| formula | system | theory | remark | result |
|---|---|---|---|---|
| amorphous Hf–La–Si–O (19.5 at.% Hf, 13.1 at.% La, 2.8 at.% Si and 64.5 at.% O) | - | r2SCAN+rVV10 | a learned potential made the glass | gravimetric density 7.636 g cm⁻³; elastic modulus (E) 109.093 GPa; average cation coordination number 6.428; average distance between bonded atoms 2.246 Å; formation energy E_f -3.713 eV/atom |
| amorphous Zn–In–Al–O (23.7 at.% Zn, 15.2 at.% In, 5.8 at.% Al and 55.3 at.% O) | - | r2SCAN+rVV10 | a learned potential made the glass; this method failed its lab check; its conductivities tend to be low | Allen–Feldman thermal conductivity κAF at T = 100 K 0.430 W m-1 K-1; Allen–Feldman thermal conductivity κAF at T = 150 K 0.557 W m-1 K-1; Allen–Feldman thermal conductivity κAF at T = 200 K 0.643 W m-1 K-1; Allen–Feldman thermal conductivity κAF at T = 250 K 0.702 W m-1 K-1; Allen–Feldman thermal conductivity κAF at T = 400 K 0.790 W m-1 K-1; Allen–Feldman thermal conductivity κAF at T = 500 K 0.816 W m-1 K-1 |
| amorphous Ga2O3 | Ti atom occupying a Ga site (Ti_Ga), site-averaged | HSE06 | this method failed its lab check; a learned potential made the glass; only 1 of 6 sites gave a value | effective U for charge state 0 1.09 eV |
| amorphous Sc2O3 | Sn atom occupying a Sc site (Sn_Sc), site-averaged | HSE06 | this method missed its lab check; a learned potential made the glass; only 1 of 6 sites gave a value | vertical (Franck–Condon) +1 → 0 transition level above the VBM 5.16 eV; vertical CTL (+1 → 0) depth from the CBM 0.17 eV |
| amorphous FeSiB (atomic ratio Fe:Si:B = 77:7:16) | - | r²SCAN | a learned potential made the glass | harmonic lattice specific heat CV at 100 K 0.235 kJ/(kg K); harmonic lattice specific heat CV at 150 K 0.337 kJ/(kg K); harmonic lattice specific heat CV at 200 K 0.398 kJ/(kg K); harmonic lattice specific heat CV at 250 K 0.436 kJ/(kg K); harmonic lattice specific heat CV at room temperature 0.461 kJ/(kg K); harmonic lattice specific heat CV at 400 K 0.489 kJ/(kg K) |
| amorphous Al–B–O (22.8 at.% Al, 17.2 at.% B and 60 at.% O) | - | r²SCAN | a learned potential made the glass | static k value 6.354 |
| amorphous Ge47Se31Te22 | - | r2SCAN+rVV10 | a learned potential made the glass | site-averaged Ge Born charge 2.23 e; site-averaged Se Born charge -2.20 e; site-averaged Te Born charge -1.61 e |
| amorphous Al48Ge40Zr12 oxide | - | r2SCAN+rVV10 | a learned potential made the glass | harmonic lattice specific heat CV at 100 K 0.200 kJ/(kg K); harmonic lattice specific heat CV at 150 K 0.325 kJ/(kg K); harmonic lattice specific heat CV at 200 K 0.430 kJ/(kg K); harmonic lattice specific heat CV at 250 K 0.513 kJ/(kg K); harmonic lattice specific heat CV at room temperature 0.579 kJ/(kg K); harmonic lattice specific heat CV at 400 K 0.668 kJ/(kg K) |